First-principles data

Ti3V2As3 (P63/mcm), (0001) surface by r2SCAN+rVV10 → E_vac − E_F 3.71 eV
Y3Zr2Sn2Sb (Cmcm), (110) surface by DFT-r2SCAN → E_vac − E_F 4.28 eV